Computed values

Task: estimate the r2SCAN result for an interstitial O2 molecule in amorphous InGaZnO4 of low density (5.24 g/cm³) (charge -2, as a peroxide ion, with O bonded to Ga at 1.93 Å, Zn at 2.06 Å, and O bonded to Zn at 2.07 Å, Zn at 2.09 Å) (remark: a learned potential made the glass).
Answer: O-O bond length 1.501 Å, highest harmonic wavenumber of the defect's atoms, with the host held 834 cm-1 and mean Bader charge of that O -0.70 e